First-principles data

* non-crystalline In–Ga–Zn oxide with [In]:[Ga]:[Zn] = 3:2:1, O atom (bonded to 2 In and 2 Ga; 2.51 Å from the defect) at an O vacancy holding one H (charge -1; as H on metal; the missing O was bonded to 2 In and 1 Ga; nearest metals Ga at 1.9 Å, In at 2.3 Å, In at 2.3 Å, In at 3.3 Å and In at 3.5 Å): r2SCAN meta-GGA (remark: not checked against measurements; a learned potential made the glass; it may ionize in a larger cell; metals trap two of the electrons, and in HSE06 such forms are almost never as stable as charge +1; without the cell's charged background, about 0.2 eV higher per unit of positive charge; with the core hole its sign may differ) O 1s BE shift (initial state only) vs. mean O BE of the defect-free film -0.13 eV, initial-state ΔBE(O 1s) vs. the same atom without the defect 0.06 eV
* amorphous In-Zn-O with In:Zn = 1:5, Zn atom (bonded to 4 O; 3.71 Å from the defect) at interstitial H (charge -1; as a hydroxyl; nearest metals Zn at 2.5 Å, Zn at 2.5 Å, Zn at 2.6 Å, Zn at 2.7 Å and In at 2.9 Å): r2SCAN meta-GGA (remark: such values missed their lab check; a learned potential made the glass; it may ionize in a larger cell; metals trap two of the electrons, and in HSE06 such forms are almost never as stable as charge +1; includes a lasting rearrangement of the glass) electric quadrupole interaction constant C_Q(⁶⁷Zn) 14.9 MHz, EFG tensor asymmetry 0.70